Calculated properties

non-crystalline In-Zn oxide of metal composition In:Zn = 1:2, In atom (neighbours O at 2.11, 2.14, 2.16, 2.20, 2.22 and 2.28 Å; nearest metal Zn at 2.92 Å; 2.82 Å from the defect) at interstitial H (charge 0; as H on metal; nearest metals Zn at 1.7 Å, In at 2.0 Å, Zn at 2.3 Å, In at 2.8 Å and In at 2.9 Å) | r2SCAN meta-GGA (remark: a learned potential made the glass; the structure isn't a minimum in HSE06; this form is never the stable one in HSE06) | l = 0 component of the spin population in the atom's PAW augmentation sphere -0.001 electrons | spin-up minus spin-down p occupancy of the atom's PAW sphere -0.002 electrons | d component of the site-projected spin magnetisation (PAW sphere) -0.001 electrons